First-principles data

According to RPBE, fcc Cu (perfect crystal) (uniaxial tensile strain perpendicular to (117) at 0 K, no Poisson contraction or shear, minimal cell precluding slip, positive in tension) has a normal stress (at 33.75% strain) of 19.3 GPa, a normal stress (at 34.5% strain) of 19.2 GPa, a normal stress (at 36% strain) of 19.2 GPa, a normal stress (at 39% strain) of 19.0 GPa and a normal stress (at 42% strain) of 18.7 GPa.

According to r²SCAN ΔSCF on r²SCAN+rVV10 geometries, a surface Zr atom (bonded to 5 O, and to O of the adsorbate; 1.1 Å below the adsorbate-free surface's top heavy atom) beside intact adsorbed EtCOOH on ZrO2(-111) (monoclinic, clean surface) (adsorption density 0.75 nm⁻²) (remark: its lab check passed, but had no case like this; its calibration, in a metal, may not carry over; at best metastable, as a reacted form is lower; a bond of the surface opens; less sure for a transition metal in a compound) has a core-level Zr 3d5/2 binding energy (from the vacuum level of the adsorbate-free surface, calibrated to one measured line) of 186.62 eV.

According to RPBE, diffusion of the pair of substitutional Zr and a vacancy on Al sites along the Σ5 (310)[001] symmetric tilt grain boundary in CsCl-type IrAl (remark: not checked against measurements; a path might leave an antisite behind) has a migration barrier (along [1-30]) of 5.24 eV, a migration barrier in the easiest direction minus the bulk's of 0.00 eV and a migration barrier in the easiest direction minus the bulk's, plus the segregation energy of -1.86 eV.

At the r²SCAN+rVV10 level, the reaction P(SiH3)3(g) → P(SiH3)2* + SiH3* (dissociative adsorption; P(SiH3)2 goes to the Si adatom and SiH3 to the Si rest atom) at an adatom and the nearest rest atom (bare Si and bare Si) on clean Si(111) 2×2 surface with Si adatoms (cell cross-section 1.54 nm² parallel to the surface) (remark: this method missed its lab check on barriers; a spin crossing wasn't calculated; the surface has already gained unpaired spins) shows an activation barrier (from the adsorbed state) of 0.15 eV and an overall barrier (largest rise from any state to a later one) of 0.15 eV.

At the r²SCAN on HSE06 geometries level, O incorporated on the N sublattice neighboring O incorporated on the N sublattice in h-boron nitride (at the measured lattice, charge +1, spin 1/2, about Cs symmetry, nucleus: B with 1 N at 1.46 Å and 2 O at 1.56 Å, with the most spin) shows a quadrupole coupling eQVzz/h of ¹¹B of -2.76 MHz and a net spin on the atom (in its Voronoi cell) of 0.680 electrons.

At the HSE06 on r²SCAN+rVV10 geometries level, a free-standing (001) film of 5 cation layers cut from θ (C2/m) Al2O3 (indexed on a 11.8 × 2.9 × 5.6 Å cell, bare) (remark: this method missed its lab check; the k-mesh can miss a band edge) shows an ionisation energy (from the bulk band edge, face with the higher vacuum level) of 10.96 eV.

At the RPBE//rev-vdW-DF2 level, H2 on ruthenium(0001) with a Me-amd precoverage of 3.1 per nm² (1.59 nm² cell, Me-amd: N,N'-dimethylacetamidinate) (remark: the same calculation in rev-vdW-DF2 missed its lab check on clean surfaces; an adsorbed state may be short-lived) shows an adsorption energy (negative if bound) of 0.04 eV.

According to RPBE at r²SCAN's lattice, C incorporated on the As sublattice neighboring a H interstitial in CuAu-type In0.5Ga0.5As (In and Ga in alternate (001) planes (the real alloy is mostly random), charge 0, Cs symmetry, local vibrational mode: the 3rd highest of 6, a bend or wag of H across its bond to C) (remark: the structure may be metastable in r2SCAN) has a harmonic wavenumber (64-site cell, one k-point) of 742 cm-1.

At the ωB97X-D3(BJ) level, the reactant complex of the gas-phase oxidative addition MoHCp(CO)2 + N2H4 → MoH(NH2)2Cp(CO)2 (calculated as a singlet) shows an entropy at 298 K and 1 bar relative to the separated reactants of -170.5 J/(mol K) and a total Hirshfeld charge on the first reactant's atoms of -0.21 e.

At the DFT (LDA) level, Gd/F co-doped Hf0.5Zr0.5O2 (antipolar o-phase, Pbca, 12.5% Gd on cation sites, 6.25% F on anion sites) (zero external stress, random alloy modelled by one Hf14Zr14Gd4O60F4 SQS) (remark: not checked against measurements) shows an energy relative to the polar Pca21 phase of -11.3 meV per formula unit.

According to DFT-PBEsol, the band of the O-H stretch of hydrogen-bonded OH bonded to Si (one mode per cell) at the reacting site after the step O-MoOCl3* + H2O → O-MoOCl2(OH)* + HCl (earlier: MoOCl4 binds at O-H and loses Cl as HCl) on low-cristobalite SiO2(101) (single-silanol coverage: 4.9 nm⁻²) (cell covering 1.6 square nanometres) (remark: not checked against measurements; the product may have lower forms) has an infrared intensity (per cell, field normal to the surface) of 340 km/mol.

According to DFT-HSE06, La incorporated on the Zr sublattice neighboring P incorporated on the Si sublattice in tetragonal zirconium orthosilicate (ZrSiO4) (space group No. 141) (charge-state-specific ground-state geometry) (remark: its two charges lie on unlike sites or axes; not checked against measurements) has a transition level above the valence band top at a hydrostatic volume change of -1.5% (0/-2) of 5.937 eV, a transition level above the valence band top at a hydrostatic volume change of +1.5% (0/-2) of 5.784 eV, a transition level above the valence band top at -2% biaxial strain in the (001) plane (0/-2) of 5.863 eV, a transition level above the valence band top at +2% biaxial strain in the (001) plane (0/-2) of 5.856 eV, a transition level above the valence band top at -1% strain under uniaxial stress along [100] in the most favourable orientation (0/-2) of 5.864 eV and a transition level above the valence band top at +1% strain under uniaxial stress along [100] in the most favourable orientation (0/-2) of 5.861 eV.

At the RPBE on r²SCAN geometries level, vacancy-assisted Li migration in trigonal tungsten semicarbide (W2C) (space group No. 162) (W sublattice, paired with V_W, rich limits at the elemental references or the onset of spontaneous vacancy formation, other compounds not considered) (remark: the same calculation in r2SCAN missed its lab check; diffusion in real samples may be far faster) shows an activation energy of diffusion with equilibrium vacancies (W-rich) of 4.35 eV and an activation energy of diffusion with equilibrium vacancies (C-rich) of 4.30 eV.

At the r²SCAN on HSE06 geometries level, C on Si's site next to Cl on C's site in 4H-SiC (space group P63mc) (4H polytype, charge 0, spin 1/2, on the hexagonal site of C and the quasi-cubic site of Si, about Cs symmetry, nucleus: Si with 3 C at 1.83 Å, 1 Cl at 2.51 Å and 2 Si at 2.64 to 2.65 Å, with the most spin) (remark: the isotropic part lacks core polarization) shows an isotropic ²⁹Si hyperfine coupling a of -148 MHz and an axial ²⁹Si hyperfine coupling b (A∥ = a + 2b) of -45.1 MHz.

At the DFT-PBEsol level, the band of the symmetric C-H stretch of CH3 bonded to In (2 modes per cell) at the reacting site after the step InMe3 → InMe2* + Me* on bare Rh(111) (1.0 nm² cell) (remark: not checked against measurements; the product may have lower forms) shows an infrared intensity (per cell, field normal to the surface) of 7.3 km/mol.

According to r²SCAN ΔSCF on r²SCAN+rVV10 geometries, a C atom (in CH3; bonded to 3 H, and to O of the surface) of reacted AlMe2(OiPr) (split into C4H10AlO (on Cu and O) and CH3 (on O)) on clean Cu2O(111) surface (adsorption density 0.81 nm⁻²) (remark: its lab check passed, but had no case like this; another termination may be more stable; the surface is metastable, as it has a lower form; includes a rearrangement of the slab; other products may be lower; less sure, as electrons probably drifted into a level that the hole pulls down) has a core-level C 1s binding energy (from the vacuum level of the adsorbate-free surface, calibrated to one measured line) of 291.41 eV.